Q: What does r2SCAN on PBEsol geometries give for random substitution of aluminum by phosphorus in cubic scandium trialuminide (Al3Sc) (No. 221) (16% of Al sites, equivalent to 12.0 per 100 total lattice sites)?
A: The estimated relative weight of Sc states in the Fermi-level PDOS is 59 %, the estimated relative weight of Al states in the Fermi-level PDOS is 30 % and the estimated relative weight of P states in the Fermi-level PDOS is 11 %.